tetragonal SiS2 (I-42d) (+1.12% shear strain between [110] and [001]) was studied in PET-OMAD-S (machine-learned potential), where its energy relative to the unstrained structure equals 0.270 meV per atom and its tangential stress equals 0.350 GPa.
the calcium tungsten oxide Ca3WO6 (#12) (-1.5% uniaxial strain along [100]) was studied in DFT (PBEsol), where its energy relative to the unstrained structure equals 1.773 meV per atom and its σ (uniaxial, tension positive) equals -2.929 GPa.
Within PET-OMat-S (machine-learned potential), AlBN2 (P-4m2) (-4.5% uniaxial strain along [100]) is found to have an energy relative to the unstrained structure of 30.25 meV per atom and a σ (uniaxial, tension positive) of -27.24 GPa.
Within r2SCAN meta-GGA, KRbSb2S4 (#5) (+1.6% biaxial strain in the (001) plane, other dimensions held) is found to have an energy relative to the unstrained structure of 1.664 meV per atom and a half-trace of the in-plane stress tensor (compression negative) of 0.509 GPa.
Within PET-OMat-S (machine-learned potential), MgHfN2 (I41/amd) (+3.6% uniaxial strain along [100]) is found to have an energy relative to the unstrained structure of 14.10 meV per atom and a σ (uniaxial, tension positive) of 10.55 GPa.
Sb2O5 (Fdd2) (+2% biaxial strain in the (001) plane, other dimensions held) was studied in DFT (PBEsol), where its energy relative to the unstrained structure equals 5.861 meV per atom and its half-trace of the in-plane stress tensor (compression negative) equals 3.225 GPa.
4H-SiC (-3.6% biaxial strain in the (0001) plane, other dimensions held) was studied in r2SCAN meta-GGA, where its energy relative to the unstrained structure equals 58.02 meV per atom and its half-trace of the in-plane stress tensor (compression negative) equals -26.89 GPa.
Within SevenNet-0 (machine-learned potential), Cu2SrSiS4 (#121) (+3.6% biaxial strain in the (001) plane, other dimensions held) is found to have an energy relative to the unstrained structure of 23.99 meV per atom and a half-trace of the in-plane stress tensor (compression negative) of 4.876 GPa.
monoclinic TaBiBa2O6 (+1% uniaxial strain along [001]) was studied in DFT (PBEsol), where its energy relative to the unstrained structure equals 0.800 meV per atom and its σ (uniaxial, tension positive) equals 1.660 GPa.
Within MS-PBEl, rutile-type ZrO2 (+2% biaxial strain in the (001) plane) is found to have an energy relative to the unstrained structure of 9.746 meV per atom and a half-trace of the in-plane stress tensor (compression negative) of 6.104 GPa.
the Pd-Ni compound Pd4Ni (#139) (-2% uniaxial strain along [110]) was studied in MEAM (force field), where its energy relative to the unstrained structure equals 1.627 meV per atom and its σ (uniaxial, tension positive) equals -1.796 GPa.
Within PET-OMat-S+D3(BJ) (machine-learned potential), CdRbSbBr3Cl3 (#1) (-0.8% uniaxial strain along [100]) is found to have an energy relative to the unstrained structure of 0.101 meV per atom and a σ (uniaxial, tension positive) of -0.122 GPa.